Calculated properties

Formula  Space group  Functional  net magnetic moment μ [μB/atom]
NaHf$_3$N$_4$  P6$_3$mc, hexagonal  DFT-r2SCAN  0.00